Mg2In2S5 (P-3m1)
functional: DD-r²SCANH with spin-orbit coupling
excess of the smallest direct bandgap over the fundamental bandgap at the DD-r2SCANH level: 0.00 eV

CsInI2 (R-3m), temperature: 600, bands: hse06, carriers: electrons, doping: 19
functional: AMSET without the carriers' screening of phonons (r²SCAN's bands fitted to HSE06's, with spin-orbit coupling)
thermoelectric power from AMSET for 10¹⁹ electrons/cm³ at 600 K: -309 μV/K
AMSET power factor at 600 K and optimal electron doping: 1.1 μW/(cm K²)
AMSET-calculated best-axis power factor (PF) at 600 K, maximized over electron concentration: 1.5 μW/(cm K²)
AMSET peak σS² along the most favourable axis divided by σS² along the least favourable axis at equal n-type doping and 600 K: 10.3
peak n-type ZT at 600 K with an assumed lattice thermal conductivity: 0.06

ZrVO4 (P2/c)
functional: r²SCAN with independent particles and HSE06's gap, at 589 nm
birefringence at 589 nm (if below the direct band gap): 0.130
refractive index at 589 nm (for photon energies below the direct gap): 2.33

HgCd2Te3 (Cc)
functional: DFT-HSE06
calculated band-gap energy: 1.0 eV